DFT results

dissociation of adsorbed SiCl3F into adsorbed SiCl3 and F on Si/Ti-terminated C54 TiSi2(131) (a < b < c setting) / rev-vdW-DF2 (remark: this method missed its lab check; the path may rise further; only an estimate, as no saddle converged; further bonds break past the saddle) / E_TS − E_IS, with the adsorbed reactant as initial state: 0.12 eV / energy of the activated complex relative to the reactant in the gas phase: -0.64 eV
diamond-cubic Ge in Fd-3m, C on Ge's site next to N on Ge's site, net spin 0 μB at charge -1 and 1 μB at charge -2, in a metastable form at charge -1 / DD-r2SCAN (remark: it has rearranged away from the named sites; one charge is never the lowest (negative U); depends on the cell's size; such values missed their lab check) / emission FWHM at 0 K for electron capture in charge state -1: 0.07 eV / emission bandwidth at 0 K for hole capture by a center of charge -2: 0.04 eV